Computed values

Q: What does HSE06 on r2SCAN geometries give for an O atom (bonded to 2 In and 1 Ga; 3.12 Å from the defect) at an O vacancy (charge 0; the missing O was bonded to 1 In, 1 Ga and 1 Zn; nearest metals In at 1.7 Å, Ga at 1.7 Å, Zn at 2.4 Å, Ga at 3.0 Å and Zn at 3.7 Å) in low-density non-crystalline InGaZnO$_4$ (mass density 4.75 g/cm³) (remark: such values missed their lab check; a learned potential made the glass; the sign means little, as η is near 1)?
A: The ¹⁷O NMR quadrupolar coupling parameter C_Q is -5.10 MHz.

Task: estimate the DFT (r2SCAN) result for P on Mo's site at the coherent twin boundary on (112) in Mo in Im$\bar{3}$m (remark: not checked against measurements).
Answer: segregation energy at the site closest to the fault plane (negative = bound) -0.147 eV and E$_{seg}$ at the most stable site near the fault, negative for binding -0.458 eV